Simulation summary

ZrFe2P2 (P-3m1, trigonal) by r2SCAN meta-GGA → distance between the nearest iron and phosphorus atoms 2.23 angstrom, distance between the nearest zirconium and phosphorus atoms 2.71 angstrom
NpSe2BrCl (P-1) by r2SCAN+rVV10 → minimum Se–Se interatomic distance 2.32 angstrom, distance between the nearest neptunium and chlorine atoms 2.72 angstrom, distance between the nearest neptunium and bromine atoms 2.88 angstrom
Ca3Rh2Zn4 (C2/m) by r2SCAN meta-GGA → distance between the nearest rhodium and zinc atoms 2.46 angstrom, distance between the nearest calcium and rhodium atoms 3.00 angstrom, distance between the nearest calcium and zinc atoms 3.07 angstrom
La3TiBi5 (P63/mcm, hexagonal) by r2SCAN+rVV10 → distance between the nearest titanium and bismuth atoms 2.93 angstrom, minimum Bi–Bi interatomic distance 3.23 angstrom, distance between the nearest lanthanum and bismuth atoms 3.27 angstrom
YMnSi2 (P21/m, monoclinic) by r2SCAN meta-GGA → distance between the nearest manganese and silicon atoms 2.30 angstrom, minimum Si–Si interatomic distance 2.38 angstrom, distance between the nearest yttrium and silicon atoms 2.94 angstrom
Bi2CuPtO6 (P21/c) by r2SCAN meta-GGA → distance between the nearest copper and oxygen atoms 1.94 angstrom, distance between the nearest platinum and oxygen atoms 2.02 angstrom, distance between the nearest bismuth and oxygen atoms 2.24 angstrom
CrMnRhZn (F-43m, cubic) by r2SCAN meta-GGA → distance between the nearest chromium and manganese atoms 2.62 angstrom, distance between the nearest chromium and zinc atoms 2.62 angstrom, distance between the nearest manganese and rhodium atoms 2.62 angstrom
Sr2Cu4GeP3 (P-4m2, tetragonal) by r2SCAN meta-GGA → distance between the nearest copper and phosphorus atoms 2.37 angstrom, distance between the nearest copper and germanium atoms 2.46 angstrom, distance between the nearest strontium and phosphorus atoms 3.13 angstrom
NaTlIn2Cl4 (P2/m, monoclinic) by r2SCAN+rVV10 → distance between the nearest sodium and chlorine atoms 2.87 angstrom, distance between the nearest indium and chlorine atoms 3.08 angstrom, distance between the nearest thallium and chlorine atoms 3.10 angstrom
BaLaCuO3 (Cmcm, orthorhombic) by r2SCAN meta-GGA → distance between the nearest copper and oxygen atoms 1.79 angstrom, distance between the nearest lanthanum and oxygen atoms 2.37 angstrom, distance between the nearest barium and oxygen atoms 2.53 angstrom
NiCrTe4 (P2/m, monoclinic) by r2SCAN+rVV10 → distance between the nearest nickel and tellurium atoms 2.56 angstrom, distance between the nearest chromium and tellurium atoms 2.67 angstrom
CrZn7 (Fm-3m, cubic) by r2SCAN meta-GGA → distance between the nearest chromium and zinc atoms 2.71 angstrom, minimum Zn–Zn interatomic distance 2.71 angstrom
CrFe4Co10Ge5 (R-3m) by r2SCAN meta-GGA → distance between the nearest iron and cobalt atoms 2.42 angstrom, distance between the nearest cobalt and germanium atoms 2.43 angstrom, distance between the nearest chromium and cobalt atoms 2.48 angstrom
PtC4N2H16Cl6 (Immm, orthorhombic) by r2SCAN+rVV10 → distance between the nearest nitrogen and hydrogen atoms 1.03 angstrom, distance between the nearest hydrogen and carbon atoms 1.09 angstrom, distance between the nearest platinum and chlorine atoms 2.33 angstrom
La6RuRh (R-3, rhombohedral) by r2SCAN meta-GGA → distance between the nearest lanthanum and ruthenium atoms 2.83 angstrom, distance between the nearest lanthanum and rhodium atoms 2.87 angstrom
C7H12ClCuN5O6 (P-1, triclinic) by r2SCAN+rVV10 → distance between the nearest copper and nitrogen atoms 1.97 angstrom, distance between the nearest copper and chlorine atoms 2.29 angstrom
BaCo4Sb2O12 (I4/m, tetragonal) by r2SCAN+U → distance between the nearest cobalt and oxygen atoms 1.88 angstrom, distance between the nearest antimony and oxygen atoms 1.94 angstrom, distance between the nearest barium and oxygen atoms 2.71 angstrom
MnThTe3 (Cmcm, orthorhombic) by r2SCAN+rVV10 → distance between the nearest manganese and tellurium atoms 2.74 angstrom, distance between the nearest thorium and tellurium atoms 3.17 angstrom
RbNa2MnBr6 (P1, triclinic) by r2SCAN+U+rVV10 → distance between the nearest manganese and bromine atoms 2.46 angstrom, distance between the nearest sodium and bromine atoms 2.77 angstrom, distance between the nearest rubidium and bromine atoms 3.41 angstrom
CaAgBi2 (P4/mmm) by r2SCAN+rVV10 → distance between the nearest silver and bismuth atoms 3.30 angstrom, distance between the nearest calcium and bismuth atoms 3.30 angstrom
SrTiF6 (Fm-3m) by r2SCAN meta-GGA → distance between the nearest titanium and fluorine atoms 1.87 angstrom, distance between the nearest strontium and fluorine atoms 2.41 angstrom
WRh6Zn5 (Cmmm, orthorhombic) by r2SCAN meta-GGA → distance between the nearest rhodium and zinc atoms 2.57 angstrom, distance between the nearest tungsten and rhodium atoms 2.57 angstrom
K6TeCl4 (Cmcm, orthorhombic) by r2SCAN+rVV10 → distance between the nearest potassium and chlorine atoms 3.04 angstrom, distance between the nearest potassium and tellurium atoms 3.35 angstrom
Li2YbTaF8 (I-4, tetragonal) by r2SCAN meta-GGA → distance between the nearest lithium and fluorine atoms 1.89 angstrom, distance between the nearest tantalum and fluorine atoms 2.11 angstrom, distance between the nearest ytterbium and fluorine atoms 2.32 angstrom
Ba(O2)5 (P4/mcc, tetragonal) by r2SCAN+rVV10 → minimum O–O interatomic distance 1.20 angstrom, distance between the nearest barium and oxygen atoms 2.75 angstrom
Au6ZnAl (P-6m2, hexagonal) by r2SCAN meta-GGA → minimum Au–Au interatomic distance 2.81 angstrom, distance between the nearest gold and aluminum atoms 2.85 angstrom, distance between the nearest gold and zinc atoms 2.86 angstrom
rubidium tetraperoxomolybdate(VI) (P21/c, monoclinic) by r2SCAN meta-GGA → minimum O–O interatomic distance 1.46 angstrom, distance between the nearest molybdenum and oxygen atoms 1.95 angstrom, distance between the nearest rubidium and oxygen atoms 2.84 angstrom
CaLaMg2In2 (P-3m1) by r2SCAN meta-GGA → distance between the nearest magnesium and indium atoms 2.92 angstrom, distance between the nearest lanthanum and indium atoms 3.43 angstrom, distance between the nearest calcium and magnesium atoms 3.48 angstrom
Ni4Au3 (I4/mmm, tetragonal) by r2SCAN meta-GGA → minimum Ni–Ni interatomic distance 2.39 angstrom, distance between the nearest nickel and gold atoms 2.68 angstrom
Fe2CoGa (P4/mmm) by r2SCAN meta-GGA → distance between the nearest cobalt and gallium atoms 2.55 angstrom, minimum Fe–Fe interatomic distance 2.55 angstrom
GdNiSn (Pnma, orthorhombic) by r2SCAN meta-GGA → distance between the nearest nickel and tin atoms 2.60 angstrom, distance between the nearest gadolinium and nickel atoms 3.01 angstrom
ordered Cs0.5Rb0.375K0.125Br (R-3m, rhombohedral) by r2SCAN+rVV10 → distance between the nearest potassium and bromine atoms 3.37 angstrom, distance between the nearest rubidium and bromine atoms 3.42 angstrom, distance between the nearest cesium and bromine atoms 3.58 angstrom